Calculated properties

1. SiH2I2 adsorbed on Si-terminated PtSi(011) (axes b < a < c) precovered with 3.8 CH3 per nm², supercell area of 1.58 nm²: rev-vdW-DF2 r(I–Si) within the adsorbate 2.46 Å, r(Si–H) within the adsorbate 1.49 Å